Computed values

At the r²SCAN level, zircon-type lutetium orthovanadate (I41/amd) shows a max. Γ phonon freq. (computed cell) of 922.4 1/cm.
According to rVV10, V3CrSe8 (P-3m1) (remark: doubtful: the cells may be in different spin or electronic states, so their differences needn't come from the stated change) has a max. Γ phonon freq. (computed cell) of 294.1 1/cm and a maximum site-projected spin moment of 2.322 Bohr magnetons.
At the PET-MAD-S 1.6+D3(BJ) (machine-learned potential) level, Zn2SnSiAs4 (I-4) shows a max. Γ phonon freq. (computed cell) of 365.2 1/cm.
According to r²SCAN, Zn2Sn2GeO8 (C2) has a max. Γ phonon freq. (computed cell) of 700.9 1/cm.
At the HSE06 level, Ba4Li3AgP4 (Imm2) shows a max. Γ phonon freq. (computed cell) of 367.8 1/cm and a mixing energy relative to BaAgP and BaLiP in the P63/mmc structure of 0.151 meV per atom.
According to PBEsol, CsAuBr2 (C2/m) has a max. Γ phonon freq. (computed cell) of 254.2 1/cm.
At the r²SCAN level, Mg3Hf2ZrIr3Al3 (Imm2) shows a max. Γ phonon freq. (computed cell) of 370.4 1/cm and a mixing energy relative to MgZrIrAl and MgHfIrAl in the F-43m structure of -0.030 meV per atom.
According to r²SCAN, OsRuFe2P8 (C2/m) has a max. Γ phonon freq. (computed cell) of 505.1 1/cm and a mixing energy relative to RuFeP4 and OsFeP4 in the P2/m structure of -0.744 meV per atom.
At the PET-OMat-S (machine-learned potential) level, HfRh (P21/m) shows a max. Γ phonon freq. (computed cell) of 187.3 1/cm.
According to r²SCAN, Ga2BN2As (Imm2) has a max. Γ phonon freq. (computed cell) of 790.7 1/cm.
According to PBEsol, NaLi2Ce3S6 (C2/m) has a max. Γ phonon freq. (computed cell) of 257.2 1/cm, a maximum site-projected spin moment of 0.863 Bohr magnetons and a mixing energy relative to NaCeS2 and LiCeS2 in the R-3m structure of 9.093 meV per atom.
According to r²SCAN, Li2SiSe2S (Cc) has a max. Γ phonon freq. (computed cell) of 550.4 1/cm and a mixing energy relative to Li2SiSe3 and Li2SiS3 in the Cc structure of -2.631 meV per atom.